First-principles data

| Crystal | System | Theory | Remark | Core-level O 1s binding energy (from the vacuum level of the adsorbate-free surface, calibrated to one measured line) [eV] | Core-level O 1s binding-energy shift (relative to the substrate's own line) [eV] |
|---|---|---|---|---|---|
| bare monoclinic-phase HfO$_{2}$ (001) substrate | O atom (bonded to C, and to 2 Hf of the surface) of intact adsorbed CoCp(CO)2, θ = 0.95 nm⁻² | HSE06 ΔSCF on r2SCAN+rVV10 geometries | its lab check passed, but had no case like this; the surface is metastable, as it has a lower form; a bond of the surface opens; less sure, as electrons probably drifted into a level that the hole pulls down | 537.63 | 1.58 |